Q: What does DFT (r2SCAN) give for inverse spinel Zn2SnO4 [Imma]?
A: The calculated Eg is 1.59 eV.